Simulation summary

Within an optimally tuned hybrid (PBE-based, with a spin-orbit correction), SrPtF₆ in R3̄, #148 is found to have a theoretical excess of the least direct gap over the band gap, by the optimally tuned hybrid of 0.06 eV.
InSnF₃ in R3c, #161 was studied in optB86b-vdW, where its magnetic moment equals 0.00 μB/atom.
A (101̄2)-oriented surface of iridium monosilicide (IrSi) in P6₃/mmc, #194 was studied in PBE (remark: perhaps lowered by a distortion), where its surface energy equals 1.59 J/m2.
A (110)-oriented surface of ThNi₄In in F4̄3m, #216 was studied in RPBE, where its adsorption energy of O by RPBE equals -0.74 eV.
NbOCl₂F in Cmcm, #63 was studied in r2SCAN+rVV10, where its magnetic moment equals 0.00 μB/atom.
Cs2Ba5Au11Sn2 in R-3m was studied in PBE, where its magnetic moment equals 0.04 μB/atom.
monovacancy in the polar HfO₂ polymorph (3-fold coordinated site, Δμ(O) = −2.6 eV) was studied in our DFT code (r2SCAN, Freysoldt) (remark: Fermi level 2 eV below the conduction edge), where its formation energy equals 3.83 eV.
Within HSE06, rock salt lithium hydride is found to have a theoretical band gap of 3.97 eV.
Na₃H(OH)₂ in C2/m, #12 was studied in r2SCAN, where its magnetic moment equals 0.00 μB/atom.
Within PET-MAD (on structures that it relaxed, not DFT), a (110)-oriented surface of Gd₂RuPd in Fm3̄m, #225 is found to have a barrier to splitting gaseous N2 by a learned potential, which relaxed the structures of 0.22 eV and a barrier to splitting adsorbed N2 by a learned potential, which relaxed the structures of 1.51 eV.
a 4H-BP drift region 20 µm thick with a doping level of 3.7 × 10¹⁵ cm⁻³ was studied in VASP (PBE), where its breakdown voltage equals 803 V, its peak field at breakdown equals 1.05 MV/cm and its field at which electrons ionise 10⁴ times per cm equals 1.26 MV/cm.
Within r2SCAN, Cs₃Sc(AsO₄)₂ in P3̄m1, #164 is found to have a volume of 17.9 Å³/atom.
Within r2SCAN, RbIr₂Si₂ in I4/mmm, #139 is found to have a density of 8.01 g/cm³, an energy above competing phases of 77 meV/atom, a cohesive energy of 5.37 eV/atom and a states at Fermi level of 0.36 per eV per atom.
Within r2SCAN, against HSE06's band edges, interstitial H in Ca3Sb2 in Pnma is found to have an interstitial hydrogen's acceptor level above the valence-band top of 0.34 eV and a defect's deepest level, from the nearer band edge of 0.34 eV.
WS2, doped with 10^20.28 cm⁻³ Nb, grown at 900 °C with anion share 0 was studied in HSE06 defect energies with mass action (remark: in holes, at the solubility limit), where its log10 of the doping limit per cm³ equals 19.17.
Within HSE06+D3, MoSCl in F-43m is found to have a volume of 18.1 Å³/atom.